Calculated properties

We ran LDA on polar orthorhombic (Pca21) HfO$_{2}$ with Tm on 12.5% of the cation sites and compensating vacancies on 3.12% of the O sites (stress-free, one quasi-random Hf28Tm4O62 cell, single domain, axis 1 the long one and 3 along the polarization as counted from fluorite) (remark: not checked against measurements) and found that its piezoelectric charge coefficient (d33) is -1.7 pm/V, its piezoelectric charge coefficient (d31) is 3.5 pm/V, its piezoelectric charge coefficient (d32) is -3.2 pm/V, its piezoelectric charge coefficient (d15) is 5.4 pm/V, its piezoelectric charge coefficient (d24) is 10.8 pm/V and its d33,f piezo coefficient of a clamped thin film (c-axis direction) is -1.73 pm/V. We ran ωB97X-D3(BJ) on the product complex of the gas-phase ligand exchange RhCl3 + AlI3 → RhCl2I + AlClI2 (singlet) (remark: a ground state's spin is unsure) and found that its relative entropy at 298 K and 1 bar (vs. separated reactants) is -186.6 J/(mol K). We ran r2SCAN on HSE06 geometries on a titanium-for-silicon substitution in beta-Si$_{3}$N$_{4}$ (charge -1, spin 1/2, about Cs symmetry, nucleus: N with 2 Si at 1.67 to 1.68 Å and 1 Ti at 1.93 Å, 1.93 Å from the atom with the most spin, mean of 2 alike) and found that its ¹⁴N NQCC is 1.19 MHz and its site spin magnetisation (Voronoi-cell integration) is 0.017 electrons. We ran PBEsol ΔSCF on r2SCAN+rVV10 geometries on a surface Ti atom (bonded to 8 Si, and to Cl and Ta of the adsorbate; level with the adsorbate-free surface's top heavy atom; one of 2 alike) beside reacted TaCl5 (split into Cl4Ta (on Si and Ti) and Cl (on Ti)) on TiSi$_{2}$(001) (Strukturbericht C54, clean surface) (coverage 0.64 per nm²) (remark: its lab check passed, but had no case like this; the thin slab distorts; the surface is metastable, as it has a lower form; other products may be lower) and found that its Ti 2p3/2 CLS relative to the substrate component is 0.60 eV. We ran r2SCAN+rVV10 on the band of the C-C stretch of CH bonded to two C (mixed with the bend of CH bonded to two C; the 2nd highest in wavenumber of 4 such; one mode per cell) at the reacting site after the step O-H* + SiPh(OMe)3 → O-SiPh(OMe)2* + MeOH on α-cristobalite SiO$_{2}$(101) surface with 4.9 single silanol groups per nm² (1.6 nm² cell) (remark: the product may have lower forms) and found that its d$_{avg}$ of the bonds involved in the stretching mode is 1.393 angstrom, its bond-parallel Cartesian force constant k$_{∥}$ between the two bonded atoms is 32.0 eV/Å² and its assigned motion's contribution to the vibrational band is 75 %. When the reaction Hf(NMe2)4 → C8H23HfN4* + H* (by C-H scission; Hf(NMe2)4 = tetrakis(dimethylamido)hafnium) at a full inhibitor layer of isopropanol (bound by iPrOH → C3H7O* + ½ H2; 4.0 per nm²), less one molecule per cell, on bare W(110) (1.48 nm² cell, gas at 10 Pa) is calculated with transition-state theory on rev-vdW-DF2//r2SCAN+rVV10 (remark: not checked against measurements; assumes that the H is carried off; from a constrained structure, not a true saddle; with estimated vibrations), the log10 of the site-normalised net rate (s⁻¹) at 150 °C, parallel reactions not considered is -10.6, the log10 of the site-normalised net rate (s⁻¹) at 250 °C, parallel reactions not considered is -9.9 and the log10 of the site-normalised net rate (s⁻¹) at 350 °C, parallel reactions not considered is -9.3. When a Ga vacancy near the interface of Al2O3 on GaN(0001) (3.4 Å into the GaN from interface 1, the Ga face, (0001), of GaN against Al2O3, at a site bonded to 4 N) is calculated with TASK (remark: one site in one model; a metastable level in HSE06; the defect moves or rebonds away from this site; includes a wider rearrangement of the stack; the same calculation in HSE06 missed its lab check), the trap energy E$_{T}$ − E$_{V}$ for the +1/0 transition, with respect to the GaN valence band is 0.49 eV. When a slab model of the orthorhombic Pca21 Hf$_{0.5}$Zr$_{0.5}$O$_{2}$ (101) surface (free-standing, 8 cation layers) (polar axis c, Hf and Zr in alternate planes, with 3 × (O replaced by NH) on each face per 37 Å² cell) is calculated with r2SCAN on r2SCAN+rVV10 geometries (remark: not checked against measurements; includes the effect of the field from its faces' net charge; it may have no barrier to the lower form; only metastable), the surface excess energy per unit area, averaged over the top and bottom surfaces and referenced to the crystal and free NH$_{3}$ and H$_{2}$O at 0 K is 3.490 J/m2, the relative energy (references: monoclinic P21/c bulk, free NH$_{3}$ and free H$_{2}$O, 0 K) is 1056.8 meV per cation and the energy per O-to-NH exchange on the clean film by reaction with NH$_{3}$ and loss of H$_{2}$O (products minus reactants) is 1.179 eV. We ran rev-vdW-DF2 on gaseous Ti(C5H5)(NMe2)2Cl (from the crystal with space group P21/c, 4 formula units per primitive cell) and found that its net dipole moment is 3.38 D, its smallest harmonic vibrational wavenumber ν̃_min is 50 cm-1, its average Ti-Cl bond distance is 2.299 angstrom, its average Ti-N bond distance is 1.915 angstrom and its average Ti-C bond distance is 2.391 angstrom. When the recoil ejection of SiF from the surface of H-terminated Si(111) (one H per surface Si) after addition of 0.9 HF per nm² (kick along the outward normal to the group SiF as a whole, which has 3 Si-Si bonds to the surface and whose Si lies 1.63 Å below the highest atom, 1.15 nm² cell at 0 K, one trajectory after a recoil of 9.024 eV) is calculated with r2SCAN molecular dynamics, the force on SiF at 121.26 fs (positive back toward the surface) is 0.24 eV/Å. When an O atom (bonded to 1 In and 3 Zn; 2.55 Å from the defect) at an O vacancy (charge +2; the missing O was bonded to 4 Zn; nearest metals Zn at 2.0 Å, Zn at 2.4 Å, Zn at 2.4 Å, Zn at 2.5 Å and Zn at 3.2 Å) in amorphous In-Zn-O with In:Zn = 1:5 is calculated with HSE06 on r2SCAN geometries (remark: such values missed their lab check; a learned potential made the glass; includes a lasting rearrangement of the glass), the ¹⁷O quadrupolar coupling constant C_Q is -2.79 MHz. We ran r2SCAN + one-dimensional multiphonon theory with HSE06 coupling on N on O's site in monoclinic HfO2 (P21/c) (on the O site with 4 Hf neighbours at a mean 2.20 Å, net spin 1 μB at charge 0 and 0 μB at charge -1, in a metastable form at charge 0) (remark: one charge is never the lowest (negative U); the host also self-traps holes; from an extrapolated curve; other routes probably dominate; depends on where the coupling is taken; such values missed their lab check badly, and real capture can be far faster) and found that its hole capture cross-section σ$_{p}$ at room temperature via direct multiphonon emission, defect charge q = -1 before capture is 3.1e-15 cm².